DFT (PBE) gives Au4MgGe [P-6m2] a N(E) within ~0.2 eV of E_F of 0.355 states/eV per atom.

SCAN gives Fe2RuNi [P2/m] (on the lattice of Fe2CoNi) a N(E) within ~0.2 eV of E_F of 0.889 states/eV per atom, an average v_F of 3.138 10⁵ m/s, a spin polarization near E_F of -10.43 % and a largest on-site spin moment of 2.758 μB.

DFT (r2SCAN) gives rock salt lanthanum monophosphide [Fm-3m, No. 225] (+3% biaxial strain in the (001) plane, other dimensions held) (remark: doubtful) a N(E) within ~0.2 eV of E_F of 0.048 states/eV per atom.

vdW-DF-cx predicts that Ge1 Hf1 O8 Si2 [Imm2, No. 44] has an average electron effective mass of 0.39 m_e.